- tetragonal ordered LiZn$_{0.5}$Cd$_{0.5}$As in P$\bar{4}$m2, #115: LDA LiZnAs–LiCdAs mixing energy (F$\bar{4}$3m endmembers as reference) 7.094 meV per atom